{"formula": "monoclinic Mg16Cr7PN24", "sg": "Pm, #6", "xc": "harmonic phonons (r2SCAN, with PBEsol+U's Born charges)", "minimum optical phonon frequency at q = 0 (r2SCAN, imaginary given as negative) [cm^-1]": 117, "largest vibrational wavenumber at the Brillouin-zone centre (r2SCAN, LO shift omitted) [cm^-1]": 947, "r2SCAN frequency of the softest cell-doubling mode (imaginary shown as negative) [cm^-1]": 69, "frequency of the most unstable phonon mode from r2SCAN (negative, or 0 if all modes are stable) [cm^-1]": 0, "highest phonon frequency calculated with r2SCAN [cm^-1]": 959, "⟨ωph⟩ (r2SCAN) [cm^-1]": 436}